Task: estimate the Boltzmann equation in r²SCAN result for Cu2MgSe4Sn (I-4, No. 82).
Answer: proportion of κL due to wave-like phonon tunnelling at 300 K (Boltzmann equation, r2SCAN) 2.00 %, r2SCAN anisotropy ratio (max/min) of the lattice thermal conductivity κL at 300 K 1.05, lowest directional κL at 300 K (r2SCAN) 4.47 W/m-K, mean fractional phonon linewidth ⟨Γ/ω⟩ at T = 300 K from r²SCAN 2.3 % and average κL at 300 K (BTE, r2SCAN) 4.55 W/m-K

Task: estimate the r²SCAN, from the Fermi surface result for HgO (Pm-3m, No. 221).
Answer: ⟨ħω_p⟩ 2.14 eV

Experiment gives SiTi (Pnma) a density of 4.21 g/cm³ (X-ray).
Task: estimate the r²SCAN result for SiTi (Fm-3m, No. 225).
Answer: calculated density 3.83 g/cc, formation energy with respect to competing phases 340 meV per atom, E_coh 5.13 eV atom⁻¹ and DOS at the Fermi level 0.21 per eV per atom

Task: estimate the r²SCAN result for AsGd3O7 (Pnma, No. 62) (remark: without LO-TO splitting).
Answer: maximum zone-center phonon frequency (no LO-TO splitting) 728 cm-1

Task: estimate the r²SCAN result for olivine Lu2S4Zn.
Answer: incompressibility 74 GPa

Task: estimate the r²SCAN result for Cu2NiZn (P4/mmm, No. 123).
Answer: λ⟨ω²⟩ (r2SCAN, with any SOC correction) 47 meV² and Allen–Dynes logarithmic average frequency 18.0 meV

Task: estimate the r²SCAN, harmonic result for Ca5Ni2As (I4/mcm).
Answer: softest optical mode frequency at the Γ point (r2SCAN, negative for an unstable mode) 60 cm-1, ω_max(Γ) (r2SCAN, no LO-TO splitting) 254 cm-1, lowest phonon frequency at cell-doubling wave vectors from r2SCAN (negative values denote imaginary modes) -19 cm-1, softest unstable phonon frequency calculated with the r2SCAN functional (negative, or 0 if there is none) -19 cm-1 and highest phonon frequency calculated with r2SCAN 254 cm-1

Task: estimate the r²SCAN result for BaLa2O2 (P3m1, No. 156).
Answer: calculated density 6.14 g/cc, E_coh 5.40 eV atom⁻¹ and DOS at the Fermi level 0.30 per eV per atom

Task: estimate the r²SCAN result for SrCa2Ga2Si2 (Immm).
Answer: E_f -0.61 eV atom⁻¹

Q: What does r²SCAN+rVV10 give for SbSe2(11-22) surface (P-3m1, No. 164)?
A: The surface energy σ is 0.32 J/m2.

Task: estimate the r²SCAN result for Br4Ca (P-1, No. 2).
Answer: E_f -1.37 eV atom⁻¹

Task: estimate the r²SCAN+rVV10 result for P6Sn2Sr5(100) surface (Pbam, No. 55).
Answer: VBM depth below vacuum 2.96 eV

Task: estimate the r²SCAN with the coupling to phonons result for CaRh5Sc4 (P4/mmm, No. 123).
Answer: Sommerfeld constant from r2SCAN with any spin-orbit coupling correction included 6.68 mJ/(mol K²)

Task: estimate the HSE result for Ba4Cu2O7 (P21/c, No. 14) (temperature: 300).
Answer: HSE06 BTE lattice thermal conductivity κL in the best-conducting direction at 300 K 3.37 W/m-K, directionally averaged lattice thermal conductivity κL of the isotopically pure crystal at 300 K from the HSE06 phonon BTE 3.31 W/m-K, four-phonon scattering rate normalized to the total rate for heat-carrying phonons at 300 K (BTE at the HSE06 level) 5.8 %, phonon mean-free-path at a normalised accumulated thermal conductivity of 0.5 at 300 K (Peierls–Boltzmann equation, HSE06) 42.8 nm, phonon thermal conductivity along a at 300 K from the BTE with HSE06 force constants 3.19 W/m-K and phononic thermal conductivity κph parallel to the crystallographic b axis at 300 K from the BTE at the HSE06 level 3.37 W/m-K

Experiment gives SSr (Fm-3m) a band gap of 4.1 eV (298 K) and a density of 3.643 g/cm³. Experiment gives SSr (phase not stated) a smallest direct gap of 4.83 eV (2 K, at X).
Task: estimate the PBE0 result for CsCl-type SSr.
Answer: calculated direct gap Eg^dir 3.54 eV, calculated SOC-corrected band gap 3.41 eV, calculated density 4.10 g/cc and formation energy with respect to competing phases 306 meV per atom

Task: estimate the r²SCAN+rVV10 result for AuCsP (Cmce, No. 64).
Answer: elastic shear modulus 11 GPa and modulus of elasticity in tension 28 GPa